DFT results

With HISS, we obtain for Mg2Cd3S5 [Imm2] (+2% biaxial strain in the (100) plane) a calculated smallest valence-to-conduction band gap at the same k-point of 3.039 eV.